{"formula": "one adsorbed Ni atom on an Al(110) substrate", "xc": "transition-state theory on r2SCAN+rVV10", "remark": "this method missed its lab check on barriers; the adatom is metastable, as it's lower once it enters or rearranges the surface; the prefactor is assumed, and may be tenfold off", "rate per path of exchange with a surface atom (25 °C) [s⁻¹]": 4400, "rate per path of exchange with a surface atom (100 °C) [s⁻¹]": 280000, "rate per path of exchange with a surface atom (250 °C) [s⁻¹]": 3.2e+07, "rate per path of exchange with a surface atom (400 °C) [s⁻¹]": 4.4e+08}
{"formula": "a-InGaZnO4 with 6.9 surface OH sites per nm²", "case": "band of the bend of OH bonded to Ga and In (the higher in wavenumber of 2 such; one mode per cell) at the reacting site before the step O-H* + HfCl4 → O-HfCl3* + HCl, cell area 1.2 nm²", "xc": "rev-vdW-DF2", "remark": "not checked against measurements; one small patch, and a learned potential made the glass", "infrared intensity (per cell, field normal to the surface) [km/mol]": 4.7}
{"formula": "amorphous indium zinc oxide with an atomic In:Zn ratio of 1:1", "case": "O atom (bonded to 1 In and 3 Zn; 3.84 Å from the defect) at an O vacancy holding one H (charge +1; as H on metal; the missing O was bonded to 1 In and 3 Zn; nearest metals In at 1.8 Å, Zn at 2.1 Å, Zn at 2.3 Å, Zn at 3.1 Å and Zn at 3.3 Å)", "xc": "r2SCAN", "remark": "such values missed their lab check; a learned potential made the glass; includes a lasting rearrangement of the glass", "quadrupole coupling C_Q of ¹⁷O [MHz]": 2.90, "field-gradient asymmetry η": 0.82}
{"formula": "amorphous In-Ga-Zn-O (In:Ga:Zn = 1:1:4)", "case": "O atom (neighbours Zn at 1.99 Å (which has 4 O), Zn at 2.07 Å (3 O), In at 2.11 Å (5 O), In at 2.22 Å (6 O); 3.22 Å from the defect) at an O vacancy (charge 0; the missing O was bonded to 4 Zn; nearest metals Zn at 1.6 Å, Zn at 1.7 Å, Zn at 1.8 Å, Zn at 1.8 Å and Ga at 3.5 Å)", "xc": "r2SCAN", "remark": "not checked against measurements; a learned potential made the glass; with the core hole its sign may differ", "initial-state O 1s binding-energy shift (relative to its element's mean in the defect-free film) [eV]": 0.35, "initial-state O 1s binding-energy shift (relative to the same atom without the defect) [eV]": 0.08}